## Ir₆Zn₃Al₂Ga intermetallic in Cmmm, #65
r2SCAN results
theoretical density: 15.10 g/cm3
average nearest-neighbor distance: 2.583 Å
cell length a: 4.238 Å
lattice parameter b: 12.72 Å
unit cell dimension c: 6.012 Å
average nearest-neighbor distance around Al (CN = 8): 2.581 Å

## Ag3Pt2Cu3 in C2/m
r2SCAN results
theoretical density: 12.70 g/cm3
average nearest-neighbor distance: 2.700 Å
cell length a: 9.388 Å
lattice parameter b: 5.592 Å
unit cell dimension c: 5.400 Å
angle between the a and c axes of the conventional cell: 123.5 °

## Li2AgScBi2 in Cm
PBEsol results
theoretical density: 7.655 g/cm3
average nearest-neighbor distance: 2.837 Å
average nearest-neighbor distance around Li (CN = 7): 2.859 Å
average nearest-neighbor distance around Ag (CN = 7): 2.823 Å

## Si₃GeS₄Se₄ in P1, #1
HSE06+D3 results
theoretical density: 3.121 g/cm3
average nearest-neighbor distance: 2.184 Å
cell length a: 6.228 Å
lattice parameter b: 6.792 Å
unit cell dimension c: 7.902 Å
average nearest-neighbor distance around Si (CN = 4): 2.202 Å

## GaAl₄P₄Sb in C2, #5
r2SCAN results
theoretical density: 3.196 g/cm3
average nearest-neighbor distance: 2.407 Å
average nearest-neighbor distance around Ga (CN = 4): 2.483 Å

## Ni₃Si₂Ge₂ in Cm, #8
r2SCAN results
theoretical density: 6.614 g/cm3
average nearest-neighbor distance: 2.348 Å
average nearest-neighbor distance around Si (CN = 6): 2.422 Å
average nearest-neighbor distance around Ge (CN = 6): 2.434 Å

## Nb4Pd9Pt3 in Cm
r2SCAN results
theoretical density: 12.90 g/cm3
average nearest-neighbor distance: 2.752 Å
cell length a: 9.736 Å
lattice parameter b: 9.146 Å
unit cell dimension c: 7.368 Å
angle between the a and c axes of the conventional cell: 131.3 °

## aluminum indium gallium oxide (AlIn₅Ga₆O₁₈) in P1, #1
r2SCAN results
theoretical density: 4.738 g/cm3
average nearest-neighbor distance: 1.875 Å
cell length a: 5.870 Å
lattice parameter b: 5.948 Å
unit cell dimension c: 15.07 Å
average nearest-neighbor distance around In (CN = 5): 2.129 Å